First-principles data

[r2SCAN] LiTaO3 (R3c), LiNbO3-type structure, in tension along [2-1-13], other stresses relaxed: length of the most stretched Ta–O bond at 0% tensile strain = 2.068 Å, length of the most stretched Ta–O bond at 1% tensile strain = 2.087 Å, length of the most stretched Ta–O bond at 2.5% tensile strain = 2.123 Å, length of the most stretched Ta–O bond at 5% tensile strain = 2.207 Å, length of the most stretched Ta–O bond at 7.5% tensile strain = 2.329 Å, length of the most stretched Ta–O bond at 8.8% tensile strain = 2.405 Å